Mg2In in Immm; r2SCAN; states at the Fermi level per eV per atom of its element (In 5s) 0.089; states at the Fermi level per eV per atom of its element (In 5p) 0.35
Y2CuGe4 in Amm2, no. 38; r2SCAN; states at the Fermi level per eV per atom of its element (Y 4d) 0.40; states at the Fermi level per eV per atom of its element (Cu 3d) 0.11; states at the Fermi level per eV per atom of its element (Ge 4s) 0.027; states at the Fermi level per eV per atom of its element (Ge 4p) 0.20